Computed values

mercury aluminum gallium selenide (HgAlGaSe2) (C2/m) | AM05 (remark: doubtful: it includes the strain energy of another functional's geometry) | mixing enthalpy with respect to C2/m HgGa2Se2 and C2/m HgAl2Se2: -12.29 meV/atom